Within r2SCAN, the yttrium scandium indium nitride YSc3In2N6 in P2/m is found to have a lowest ω_opt(Γ) (< 0 if imaginary) of 113.9 cm^-1, an average lattice thermal conductivity at 300 K of 9.261 W/m-K and a lattice thermal conductivity (κxx + κyy + κzz)/3 at 300 K with one isotope per element of 9.265 W/m-K.
the yttrium cobalt nickel boride YCo2NiB in P4/mmm was studied in PBEsol, where its density of states N(E) averaged over approximately EF ± 0.2 eV equals 0.163 states/eV per atom, its modulus of rigidity (Hill average) equals 81.09 GPa, its polycrystalline Young's modulus (Hill) equals 211.6 GPa, its single-crystal elastic constant C11 equals 351.8 GPa, its single-crystal elastic constant C12 equals 105.8 GPa and its single-crystal elastic constant C13 equals 88.51 GPa.